Calculated properties

ScZr4 in I4/m by r2SCAN (remark: doubtful) → intrinsic resistivity at 300 K 82 μΩ cm
HfPt5Al in P4/mmm by r2SCAN → intrinsic resistivity at 300 K 9 μΩ cm
Mg2TiCu in I4/mmm by PBEsol → intrinsic resistivity at 300 K 40 μΩ cm
BaIrNiGa in R3m by r2SCAN (remark: doubtful) → intrinsic resistivity at 300 K 88 μΩ cm
Ta2SiP3 in #115 by PBEsol → intrinsic resistivity at 300 K 37 μΩ cm
AlNi6Zr in #123 by PBEsol → intrinsic resistivity at 300 K 19 μΩ cm
WB in I41/amd, on the lattice of VB by r2SCAN → intrinsic resistivity at 300 K 8 μΩ cm [experiment: unstrained WB (β, orthorhombic Bf CrB-type, Cmcm): resistivity 25 μΩ cm]
CuNiMg2 in #225 by PBEsol → intrinsic resistivity at 300 K 5 μΩ cm
V5Ta in #164 by r2SCAN (remark: doubtful) → intrinsic resistivity at 300 K 45 μΩ cm
TiTaCN in #160 by PBEsol → intrinsic resistivity at 300 K 15 μΩ cm
La2Zn2I in P-6m2 by PBEsol → intrinsic resistivity at 300 K 81 μΩ cm
LaTi2Zn4 in I4/mmm by r2SCAN → intrinsic resistivity at 300 K 26 μΩ cm
PdNi3Si4 in Amm2, +2% biaxial strain in the (100) plane, other dimensions held by r2SCAN → intrinsic resistivity at 300 K 14 μΩ cm
L12 Ir3Ta by r2SCAN → intrinsic resistivity at 300 K 8 μΩ cm
Mg2CaSr3 in #123 by PBEsol → intrinsic resistivity at 300 K 33 μΩ cm
GaPdYMg in #216 by r2SCAN (remark: doubtful: two programs disagree under PBEsol) → intrinsic resistivity at 300 K 39 μΩ cm